DFT (r2SCAN) run on LiBPO4F (P2_1) finished: magnetization M = 0.00 Bohr magnetons per atom
r2SCAN+U run on CaGdAlTiO6 (Pc) finished: formation energy per atom = -3.56 eV/atom
DFT (r2SCAN) run on Pb2La2O7 (Fd-3m) finished: magnetization M = 0.00 Bohr magnetons per atom
DFT (PBE) run on Mn2BiSb (P-6m2) finished: net magnetisation μ0M calculated with the PBE functional = 0.89 T
the learned potential PET-OMATPES, at its own relaxed structure and not DFT's run on GdZnAlSe4 (I222) finished: volume after relaxation with a machine learning potential = 23.71 Å³ per atom, ML-potential energy of formation for structures optimised with the same potential = -1.279 eV/atom, ML-potential decomposition energy (negative if stable, all structures relaxed with the same potential) = 110 meV/atom
DFT (r2SCAN) run on TiPtGa (P63/mmc), no spin finished: calculated bandgap energy = 0.00 eV
DFT (r2SCAN) run on EuPdSn2 (Cmcm) finished: magnetization M = 1.75 Bohr magnetons per atom
r2SCAN+rVV10 run on ordered Cs0.5Rb0.5Cl (P4/mmm) finished: atomic volume = 31.7 Å³ per atom
r2SCAN+U run on Cs2Co2O5 (Cmc21) finished: atomic volume = 19.6 Å³ per atom
r2SCAN+U run on LiFe2F6 (P21), element: Li finished: calculated Eg of the Li-free host = 2.87 eV
DFT (r2SCAN) run on NaBC (P63/mmc) finished: formation energy per atom = -0.12 eV/atom
DFT (PBEsol) run on BaCuAs (P63/mmc) finished: crystallographic density Dx = 6.32 g/cm³, density of states at the Fermi level = 0.118 per eV per atom
DFT (r2SCAN) run on Fe7As (Im-3m) finished: maximum local magnetic moment = 2.86 Bohr magnetons, saturation magnetisation μ_0M_s = 2.25 T, absolute value of the spin polarization at EF = 22 %, ferromagnetic stabilization energy relative to the lowest competing magnetic order = 234.1 meV per magnetic atom
hybrid DFT (HSE06) run on Cs2NbOF5 (I4mm) finished: calculated smallest direct band-gap energy Eg,dir = 6.33 eV
DFT (r2SCAN) run on MnNiAs (P6_3/mmc) finished: magnetization M = 1.36 Bohr magnetons per atom
DFT (r2SCAN) run on perovskite KCuF3 (I4/mcm) finished: calculated smallest direct band-gap energy Eg,dir = 1.35 eV
DFT (r2SCAN) run on BC8 Si finished: formation energy per atom = 0.19 eV/atom
r2SCANh run on CuNbO3 (C2/m) finished: formation energy per atom = -2.17 eV/atom
optB86b-vdW run on CsGaCl4 (I-4) finished: formation energy per atom = -1.73 eV/atom
r2SCAN+rVV10 run on FeCl2F (Immm) finished: maximum local magnetic moment = 3.81 Bohr magnetons, saturation magnetisation μ_0M_s = 0.00 T, ferromagnetic stabilization energy relative to the lowest competing magnetic order = -76.7 meV per magnetic atom
r2SCAN+rVV10 run on Pb2ZnWO6 (Pmn2_1) finished: magnetization M = 0.00 Bohr magnetons per atom
DFT (r2SCAN) run on BaCa(CO3)2 (R-3c) finished: r2SCAN electronic dielectric constant = 2.64
DFT (r2SCAN) run on MnAgZn (Pnma) finished: crystallographic density Dx = 8.10 g/cm³, E_hull (compound itself excluded from the hull) = 70 meV/atom, cohesive energy per atom = 2.53 eV/atom, density of states at the Fermi level = 0.32 per eV per atom
DFT (r2SCAN) run on Ta5V7B8 (Amm2) finished: modulus of rigidity (G) = 204 GPa, Young's modulus of elasticity = 489 GPa